Calculated properties

| formula | symmetry | system | functional | calculated smallest direct gap [eV] |
|---|---|---|---|---|
| Cd₃Hg₂S₂Te₃ (010) surface | Cm | thickness t = 4.4 Å | DFT-PBEsol | 1.676 |